- MnFe$_5$Ge$_3$ [P$\bar{3}$1m]: DFT (r2SCAN) J$_s$ 1.16 T, spin polarization ratio at the Fermi level -43 %
- Ti$_2$W [P2$_1$/m]: DFT (r2SCAN) J$_s$ 0.11 T, spin polarization ratio at the Fermi level 1 %
- Cs$_3$NpCl$_6$ [C2/m]: r²SCAN+U J$_s$ 0.11 T
- CsCeIn$_2$I$_6$ [R3]: r²SCAN+U J$_s$ 0.023 T